Computed values

Task: estimate the r²SCAN+rVV10 result for bis(ethylcyclopentadienyl)ruthenium adsorbed on a full inhibitor layer of aniline (bound by aniline → C6H6N* + ½ H2; 2.7 per nm²) on bare tungsten(110) (supercell area of 1.48 nm²).
Answer: minimum distance between hydrogen atoms of the molecule and hydrogen atoms of the inhibitors 1.99 angstrom, precursor Ru height above the top non-hydrogen atom of the undisturbed layer 1.4 angstrom and net Bader charge of the adsorbed molecule -0.01 e